First-principles data

| formula | symmetry | case | theory | remark | conduction band minimum below the vacuum level [eV] | experiment |
|---|---|---|---|---|---|---|
| Rh2O3(II)-type In2O3 | - | (0 1 0) surface, 5.5 Å slab | r²SCAN | - | 5.45 | In2O3 (Ia-3): electron affinity 4.45 eV |
| monoclinic InAlSe2 | C2/c | (0 1 0) surface, 12.1 Å slab | TASK | - | 4.85 | - |
| orthorhombic TlBr | Cmcm | nanosheet, layer count 4 | TM | - | 2.81 | - |
| InGa2As2Sb | I-4m2 | (100) surface, 8.4 Å film | HSE12 | - | 3.71 | - |
| tetragonal Cu2InAlS4 | I-42m | (1 0 0) surface, 5.4 Å slab | WC | - | 3.64 | - |
| Ba2HgO2Br2 | C2/m | (010) surface, 8.5 Å film | HSE | - | 1.66 | - |
| KAsF6 | C2/m | (001) surface, 8.4 Å film | HSE12 | - | 2.91 | - |
| tetragonal Cd2SeTe | P4/nmm | (1 0 0) surface, 8.3 Å slab | vdW-DF3-opt2 | - | 4.19 | - |
| CaOBr | - | Cl atom occupying a Br lattice site in a sheet, 1 out of 8 | GGA-PBEsol | - | 4.45 | - |
| monoclinic SrV3O8 | C2/m | (1 1 0) surface, 4.7 Å slab | DFT-LDA | - | 5.66 | - |
| Ga3TeSeS | - | Al atom occupying a Ga lattice site (next to 1 Ga, 1 S and 2 Te) in a sheet, dopant: Al, 16.7% | GGA-PBEsol | doubtful | 3.75 | - |
| AlBN2 | R3m | (11-20) surface, 8.5 Å film | HSE | - | 2.01 | - |
| monoclinic RbCl2F | Cm | (0 1 0) surface, 4.6 Å slab | GGA-PBEsol | - | 3.54 | - |
| tetragonal Hg2SSe | I-42d | (1 1 0) surface, 8.5 Å slab | DFT-LDA | - | 4.88 | - |
| orthorhombic In2PAs | Pmn21 | (1 0 0) surface, 10.6 Å slab | rev-vdW-DF2 | - | 4.35 | - |
| rhombohedral BaThSb2 | R-3m | (11-20) surface, 4.6 Å slab | r²SCAN | - | 2.76 | - |
| rhombohedral Pb4SnS5 | R-3m | (11-20) surface, 4.2 Å slab | r²SCAN | - | 3.03 | - |
| tetragonal Pb5Se4Te | I4/mmm | (1 1 0) surface, 12.4 Å slab | DFT-LDA | - | 3.97 | - |
| hexagonal KZnP | P63/mmc | (11-20) surface, 10.1 Å slab | HSE | - | 2.35 | - |
| WMo2S6 | - | Cr atom occupying a W lattice site in a sheet, 1 out of 4 | HSE | - | 4.40 | - |
| Si3Ge2Sn | Cm | (010) surface, 8.0 Å film, hydrogen-capped | r²SCAN | - | 3.39 | - |
| orthorhombic Mg2SiO4 | Fddd | (0 1 0) surface, 7.0 Å slab | r2SCAN+D3(BJ) | - | 3.35 | - |
| monoclinic SnPtS3Se | Cm | nanosheet, 1-layer | DFT-LDA | doubtful | 4.97 | - |
| monoclinic MgZn3O4 | C2/m | (0 0 1) surface, 11.1 Å slab | GGA-PBEsol | - | 4.40 | - |
| PbO2 | Pnma | (001) surface, 8.5 Å film | HSE | doubtful: the cells may differ in a second way, such as a distortion that only some of them made, so their differences needn't come from the stated change | 7.68 | - |
| orthorhombic K2LiInAs2 | Cmce | (1 1 0) surface, 14.8 Å slab | r²SCAN | - | 2.67 | - |
| Ba2CN2Br2 | C2/m | (010) surface, 4.6 Å film | HSE | - | 1.65 | - |
| W2Mo3Se10 | - | sheet | HSE | - | 3.64 | - |
| orthorhombic Si2Se | Cmcm | nanosheet, layer count 2 | rVV10 | - | 4.68 | - |
| monoclinic Li2TiO3 | C2/c | (0 1 0) surface, 4.3 Å slab | GGA-PBEsol | - | 3.85 | - |
| orthorhombic RbTl2F7 | Cmmm | (1 0 0) surface, 10.3 Å slab | r²SCAN | - | 6.28 | - |
| In5GaAs2Sb4 | C2 | (100) surface, 6.7 Å film | r²SCAN | - | 4.44 | - |